| compound | case | method | remark | transition level above valence band of 4H-SiC (+1/0) [eV] |
|---|---|---|---|---|
| near-interfacial B atom occupying one C site in a stack of SiO<sub>2</sub> on the polar planes of 4H-SiC | depth 1.3 Å in the 4H-SiC, SiO<sub>2</sub> on Si-face (0001), interface 1 | HSE | one site in one model; one charge is only metastable; includes a wider rearrangement of the stack; this method missed its lab check | -0.84 |